Simulation summary

GaP with Zn impurities at 10^17.1 cm⁻³, grown at 620 °C under conditions corresponding to 0 on a scale from anion-poor (0) to anion-rich (1) was studied in VASP (PBEsol with hybrid band edges), where its log₁₀(p/cm⁻³) equals 17.07, its acceptor ionization energy equals 0.0451 eV and its dopant supersaturation equals -0.164 eV.
Within hybrid DFT (HSE06), ordered AuI0.5Br0.5 (space group #67) is found to have a calculated direct gap Eg^dir of 2.25 eV.
Within DFT (r2SCAN), CaPtSi (space group #109) is found to have an average volume per atom of 20.7 Å³/atom.
VMo3S7 (space group #146) was studied in DFT (r2SCAN) (remark: the magnetic order is undecided), where its maximum local magnetic moment equals 2.28 μ_B, its magnetisation μ0M equals 0.00 T and its magnetic energy difference ΔE = E_other − EFM (lowest-energy other order) equals -1 meV per magnetic atom.
Within an optimally tuned hybrid (PBE-based), CaSi2B2O8 (space group Pnma) is found to have a calculated band gap indirectness (E_dir − Eg) from the optimally tuned hybrid of 0.00 eV, a tuned fraction of short-range exact exchange of 37.0 % and a ⟨r²⟩ − ⟨r⟩² of the Wannier function used for tuning of 0.81 Å².
Ba2BiScO6 (space group Fm-3m) was studied in hybrid DFT (HSE06), where its calculated direct gap Eg^dir equals 3.59 eV.
Within RPBE, Rh3Au/Ir/Pt(111) (ε = −1%, T = 150 °C) is found to have a centre of gravity of the d band of -1.80 eV, a minimum exchange energy with the second layer of 0.19 eV and an energy of CO adsorption of -1.56 eV.
Within r²SCAN+rVV10, Ca3CdS4 (space group #221) is found to have a total magnetic moment per atom of 0.00 Bohr magnetons per atom.
The (110) surface of 3C-SiC (space group F-43m) was studied in HSE06, with the vacuum from r²SCAN+rVV10, where its ionization energy I from DFT-HSE06 equals 6.58 eV and its HSE06 electron affinity of the most stable surface equals 4.35 eV. In the lab, SiC (3C, F-43m) shows an electron affinity of 3.8 eV. In the lab, SiC (cubic, F-43m) shows an ionisation energy of 7 eV (photoemission threshold).
Within DFT (PBE), TaN/HfO2/SiO2 (t_HfO2 = 1.8 nm, t_SiO2 = 0.7 nm, O plane with 3 N) is found to have a work of separation of 6.92 J/m².
Within r²SCAN+rVV10, the (0001) surface of RbKLiP (space group P-3m1) is found to have a semilocal ionization energy of 1.50 eV and a semilocal electron affinity χ = E_vac − EC of 0.58 eV.
BaSiN2 (space group #64) was studied in DFT (r2SCAN), where its mass density equals 5.27 g/cm3, its signed distance to the hull of all other phases (positive above) equals -133 meV per atom and its cohesive energy Ec equals 5.44 eV/atom.
Within HSE (33% exact exchange), SnS with Na impurities at 10^18.8 cm⁻³, grown at 350 °C under conditions corresponding to 1 on a scale from anion-poor (0) to anion-rich (1) is found to have an acceptor ionization energy of 0.00140 eV.
Within DFT (r2SCAN), W5B2 (space group #65) (spin-unpolarized) is found to have a mass density of 17.44 g/cm3 and a DOS(EF) of 0.441 per eV per atom.
ThSn(PO4)2 (space group #2) was studied in DFT (r2SCAN), where its calculated bandgap energy equals 4.02 eV.
Within DFT (r2SCAN), ReMn2Ir3 (space group P4/mmm) is found to have a formation energy of -0.30 eV/atom.
TlCuZrSe3 (space group #63) was studied in hybrid DFT (HSE06), where its calculated bandgap energy equals 1.05 eV.
Within DFT (r2SCAN), LaPd2Si2 (space group I4/mmm) is found to have an average volume per atom of 18.3 Å³/atom.
Within DFT (r2SCAN), Sr2SiS4 (space group #11) is found to have an average volume per atom of 24.6 Å³/atom.
Na3MgSbTe (space group #129) was studied in the study of doping limits (r²SCAN+rVV10, against HSE06's band edges), where its p-type doping limit above the VBM equals 0.28 eV, its n-type doping limit below the conduction band minimum equals 0.13 eV and its higher of the two doping limits, each measured into the gap from its band edge equals 0.28 eV.
Within r²SCAN+rVV10, AgAlGeSe4 (space group #82) is found to have a calculated bandgap energy of 1.84 eV. In the lab, AgAlGeSe4 (phase not stated) shows a band gap of 2.02 eV.
BaTaN2 (space group R-3m) was studied in DFT (PBE), where its average volume per atom equals 14.6 Å³/atom.
Within a learned potential, on a structure that the potential relaxed and DFT didn't, IrAuBe2 (space group #225) is found to have an equilibrium volume V0 from ML force field relaxation only (no DFT relaxation) of 11.33 Å³/atom, a formation energy from a machine-learning potential on its own relaxed structure without DFT relaxation of -0.333 eV/atom and a machine-learned force field energy above the hull of competing phases (MLFF-optimised geometry, not optimised by DFT) of 121 meV per atom.
Se in Al22Ga21In5N48 was studied in VASP (PBEsol, Makov-Payne), where its depth of the thermodynamic transition level ε(+/−) equals -0.626 eV and its optical ionisation energy (E_opt) equals 0.0701 eV.